{"compound": "PbSn3MgSe5", "space_group": "Cm", "method": "r2SCAN+rVV10", "remark": "doubtful: it includes the strain energy of another functional's geometry", "energy of mixing from MgPb4Se5 and MgSn4Se5 in the C2/m structure [meV/atom]": 1.977}
{"compound": "Pb2Sn2MgSe5", "space_group": "Cm", "method": "HSE06", "energy of mixing from MgPb4Se5 and MgSn4Se5 in the C2/m structure [meV/atom]": 0.307}